nickel selenate [Cmcm] | r2SCAN+DMFT at 600 K | proportion of the DMFT states at the poorer bandgap edge belonging to one kind of magnetic ion: 0.00 %
Ti₃SnO₈ [P2] | r2SCAN+DMFT at 600 K | proportion of the DMFT states at the poorer bandgap edge belonging to one kind of magnetic ion: 0.00 %
ZnV3O8 [Iba2] | r2SCAN+DMFT at 600 K | proportion of the DMFT states at the poorer bandgap edge belonging to one kind of magnetic ion: 20 %
MoO(PO4) [Cc] | r2SCAN+DMFT at 600 K | proportion of the DMFT states at the poorer bandgap edge belonging to one kind of magnetic ion: 76 %